Calculated properties

crystal & system & functional & remark & electron affinity [eV] \\
\hline
BiAsSe$_2$Te & 2D sheet & DFT-PBE & doubtful & 4.72 \\
WAsBr & sheet, +1% biaxial strain in its plane & rev-vdW-DF2 & doubtful & 5.00 \\
Hf$_2$SSe$_3$ & 2D sheet & r2SCAN+rVV10 & - & 4.96 \\
gallium(II) sulfide & 2D sheet & DFT (LDA) & - & 3.81 \\
tin(II) telluride & 2D sheet, +1.5% in-plane uniaxial strain perpendicular to the shortest lattice vector, other dimensions fixed & HSE06@PBE & doubtful: the k-points may have missed a band edge, or a crossing of bands & 3.26 \\
Zr$_2$S$_3$Se & 2D sheet & DFT-HSE06 & - & 5.52 \\
cadmium(II) fluoride & 2D sheet & DFT-PBE & - & 4.94 \\
MnBi$_2$Se$_4$ & 2D sheet & DFT-PBEsol & - & 4.59 \\
GeBi$_2$S$_2$Te$_2$ & 2D sheet, uniaxially strained in-plane by +1.6%, normal to a shortest lattice vector & DFT-PBEsol & doubtful & 4.90 \\
W$_2$Se$_3$S & 2D sheet, +3% uniaxial strain along the shortest lattice vector & HSE06@PBE & - & 3.49 \\
tungsten telluride & 2D sheet & DFT-PBE & - & 3.64 \\
stannous oxide & 2D sheet & DFT-HSE06 & - & 2.72 \\
AgCrP2Se6 & sheet & DFT-HSE06 & - & 4.23 \\
As$_4$P$_3$Br$_3$ & 2D sheet, -2.4% uniaxial strain along the shortest lattice vector & HSE06@PBE & doubtful & 4.08 \\
InGaSSe & sheet, +4.8% uniaxial strain in its plane, at right angles to a shortest lattice vector, other dimensions held & PBEsol+D3(BJ) & doubtful & 4.97 \\
tin monoselenide & 2D sheet & DFT-PBE & doubtful: the k-points may have missed a band edge, or a crossing of bands & 3.34 \\
germanium diiodide & 2D sheet & DFT-r2SCAN & - & 3.69 \\
GeSb$_2$Se$_2$Te$_2$ & 2D sheet, +2.25% uniaxial strain along the shortest lattice vector, other dimensions fixed & DFT-PBEsol & doubtful: the k-points may have missed a band edge, or a crossing of bands & 5.16 \\
BiSb$_3$Se$_3$Te$_3$ & 2D sheet & DFT-r2SCAN & doubtful & 4.56 \\
GeBiSbTe4 & sheet, -1% biaxial strain in its plane & DFT-HSE06 & doubtful & 4.16 \\
GaSbSe3 & sheet & DFT-HSE06 & doubtful & 4.27 \\
HfTi$_2$Se$_6$ & 2D sheet, uniaxially strained in-plane by +2.4%, normal to a shortest lattice vector & HSEsol & doubtful: the step to a band edge, which was taken from another method's bands, may not hold here & 5.17 \\
Pt3SSe5 & sheet, on the lattice of Sn3SSe5 & DFT-PBE & doubtful & 4.66 \\
SnMgO2 & sheet, -1% biaxial strain in its plane & HSE06@PBE & - & 2.80 \\
MoS2 & sheet, -2.4% biaxial strain in its plane & HSE06@PBE & - & 3.63 \\
In$_4$Se$_3$S & 2D sheet, under an in-plane biaxial strain of +2.4% & DFT-PBEsol & doubtful & 4.75 \\
SnSiS$_2$Se$_2$ & 2D sheet, under an in-plane biaxial strain of +3% & DFT-r2SCAN & doubtful & 5.96 \\
InSe & sheet, +1.2% uniaxial strain in its plane, at right angles to a shortest lattice vector & PBE0@PBE & - & 4.06 \\
In3Al2GaSe6 & sheet, +2.25% biaxial strain in its plane & WC & doubtful & 4.58 \\
InSbSeTe2 & sheet & DFT-PBE & - & 4.88 \\
Pb2SSe & sheet, +0.5% biaxial strain in its plane & HSE06@PBE & - & 2.81 \\
Ga2TeSe & sheet, +1% biaxial strain in its plane & DFT-PBE & doubtful & 4.48 \\